Computed values

- TaPd2Au in Pmmm: r²SCAN principal EFG component V_zz at the Au site 9.54 ×10²¹ V/m², asymmetry parameter of the electric field gradient at Au 0.01, Au quadrupolar coupling constant C_Q (absolute value) 126 MHz, highest ν_NQR(Au) 63.1 MHz